Computed values

| Formula | Space group | Case | Method | Total energy in the local density approximation minus that of the lower structure in the attempt's report [meV/atom] |
|---|---|---|---|---|
| trirutile-type magnesium tantalate | - | compare: structure | LDA against the same structure relaxed again | 3 |
| monocalcium aluminate | P2₁, No. 4 | compare: structure | LDA against the same structure relaxed again | 74 |
| DyTl | Pm3̄m, No. 221 | compare: structure | LDA against the same structure relaxed again | -32 |